* V3GaO8 [Cm], uniaxially strained by -1.2% along [010]: PBEsol+DMFT largest persistent d-electron local moment in the paramagnet 1.027 μB, largest instantaneous d-shell moment m_inst 1.704 μB
* FePt2Hg [P4/mmm], on the lattice of FePt2Zn: PBEsol+SOC magnetization M 0.84 μB per atom
* AgY2AsTe2 [I-4m2]: PET-MAD-S 1.6 (machine-learned potential) bulk modulus 42 GPa
* ZrPdGeSi [Pmn21]: HSE12 mean atomic volume 16.3 Å^3/atom
* CdSbO2F [P21/m], +1% biaxial strain in the (100) plane, other dimensions held: HSE06+D3(BJ) calculated lowest direct bandgap 3.216 eV, strain-induced change in total energy 1.856 meV atom⁻¹, average of the two in-plane principal stresses (tension taken as positive) 1.927 GPa
* LaAuGa6 [P4/mmm]: optB88-vdW DOS within ~0.2 eV of EF 0.295 states/eV per atom
* MgHfIrGa [F-43m]: HSE06 bulk modulus 161 GPa
* ordered Sn0.4Si0.6 [Imm2], under 1.5 GPa pressure: r2SCAN unit-cell edge length a 4.111 angstrom, b lattice parameter 4.146 angstrom, c lattice constant 29.38 angstrom, calculated density 4.267 g/cc, mean nearest-neighbour distance 2.500 angstrom, shortest bond length from Si to its first coordination sphere 2.407 angstrom